{"compound": "BeSnAsP", "space_group": "Cc", "method": "r2SCAN shifted to the HSE06 gap", "refractive index at long wavelengths": 3.20, "electronic permittivity": 10.3, "refractive index at 589 nm": 3.76, "birefringence at long wavelengths": 0.156, "birefringence at 589 nm": 0.329, "onset of direct absorption at 1 per μm [eV]": 2.13}
{"compound": "Ag2SeCl", "space_group": "P21/c", "method": "r2SCAN shifted to the HSE06 gap", "refractive index at long wavelengths": 2.59, "electronic permittivity": 6.72, "refractive index at 589 nm": 2.99, "birefringence at long wavelengths": 0.302, "birefringence at 589 nm": 0.892, "onset of direct absorption at 1 per μm [eV]": 1.61}
{"compound": "Li8CuN3", "space_group": "C2/m", "method": "r2SCAN shifted to the HSE06 gap", "refractive index at long wavelengths": 2.30, "electronic permittivity": 5.29, "refractive index at 589 nm": 2.68, "birefringence at long wavelengths": 0.291, "birefringence at 589 nm": 0.642, "onset of direct absorption at 1 per μm [eV]": 2.11}
{"compound": "Ba4CrAs4", "space_group": "P42/nmc", "method": "r2SCAN+rVV10 shifted to the HSE06 gap", "refractive index at long wavelengths": 3.21, "electronic permittivity": 10.3, "refractive index at 589 nm": 3.16, "birefringence at long wavelengths": 0.213, "birefringence at 589 nm": 0.383, "onset of direct absorption at 1 per μm [eV]": 0.85}